With PBEsol, we obtain for La₂CaO₄ (space group Fd3̄m, #227) a B0 of 97 GPa.